Simulation summary

Task: estimate the DFT (r2SCAN) result for rhombohedral CaGe₇Rh₃ [R3̄c].
Answer: optical reflectivity R at 450 nm 52 %, optical reflectivity R at 550 nm 51 %, optical reflectivity R at 633 nm 52 % and optical reflectivity R at 650 nm 53 %

Q: What does hybrid DFT (HSE06) give for cubic Br₆LiPRb₂ [Fm3̄m]?
A: The calculated band-gap energy is 2.58 eV.

Task: estimate the r2SCAN+U shifted to the HSE06 gap result for orthorhombic F₄KTi [Pnma].
Answer: direct absorption onset at α = 1 μm⁻¹ 4.23 eV, calculated energy difference ΔE (absorption onset minus band gap) 0.73 eV, direct absorption onset at α = 10 μm⁻¹ 5.41 eV, linear absorption coefficient (direct transitions, 589 nm) 0.00 per μm and limiting efficiency of a 0.5-micrometre-thick solar cell based on the direct absorption spectrum 0.1 %

Q: What does r2SCAN+rVV10 give for K2UTiSe4 [P2/m]?
A: The K 3p orbital occupancy per atom is 6.0, the occupied K 3p band centre relative to the VBM is -14.86 eV, the U 6d orbital occupancy per atom is 2.3, the U 5f orbital occupancy per atom is 3.0, the occupied U 5f band centre relative to the VBM is -0.77 eV and the Ti 3d orbital occupancy per atom is 2.7.

Task: estimate the r2SCAN+rVV10 result for monoclinic BaGeLi₂SSe₃ [Cm].
Answer: density-of-states mass of conduction electrons 0.41 m_0, N_c at 300 K 6.7e+18 cm^-3, energy distance from the lowest conduction band to the next 2.24 eV, hole effective mass m_h* 0.86 m_0, hole DOS effective mass 0.88 m_0 and effective DOS N_v (T = 300 K) 2.1e+19 cm^-3

Task: estimate the DFT (r2SCAN) result for trigonal Fe₂P₂Ti [P3̄m1].
Answer: ω_p 2.57 eV, rms band velocity at the Fermi level 2.34 ×10⁵ m/s, ρλ 18.3 ×10⁻¹⁶ Ω m², minimum plasma frequency 2.29 eV, maximum plasma energy ħω_p 3.06 eV and ρλ along the most favorable axis 13.6 ×10⁻¹⁶ Ω m²

Q: What does DFT (r2SCAN) give for rhombohedral AgBi₂IrO₆ [R3]?
A: The DOS at the Fermi level is 0.15 per eV per atom.

Task: estimate the DFT (r2SCAN) result for tetragonal GaSnZn₂ [I4̄2d].
Answer: interband contribution to ε_2 at 0.5 eV 34, interband contribution to ε_2 at 0.75 eV 43, interband contribution to ε_2 at 1 eV 39, interband contribution to ε_2 at 1.25 eV 22, interband contribution to ε_2 at 1.5 eV 17 and interband contribution to ε_2 at 2 eV 52

Task: estimate the r2SCAN+U result for CaFe2O4 [I41/amd].
Answer: separation of the two highest valence bands in the VBM spin channel 0.00 eV

Q: What does DFT (r2SCAN) give for tetragonal Ca₂Ga₃HfPt₄ [P4̄m2]?
A: The mean atoms-in-molecules (AIM) charge on Ca is 1.44 e, the mean atoms-in-molecules (AIM) charge on Hf is 1.67 e, the mean atoms-in-molecules (AIM) charge on Pt is -1.37 e and the mean atoms-in-molecules (AIM) charge on Ga is 0.31 e.

Q: What does DFT (r2SCAN) give for monoclinic Cr₅Se₈ [C2/m]?
A: The worst-axis ρ_0λ is 227 ×10⁻¹⁶ Ω m² and the current spin polarisation P is 98 %.

Task: estimate the r2SCAN+U result for Rb2Co(H2P2O7)2·2H2O [P-1].
Answer: Rb 4p orbital occupancy per atom 6.0, occupied Rb 4p band centre relative to the VBM -9.07 eV, Co 3d orbital occupancy per atom 7.2, occupied Co 3d band centre relative to the VBM -1.96 eV, H 1s orbital occupancy per atom 0.4 and occupied H 1s band centre relative to the VBM -7.99 eV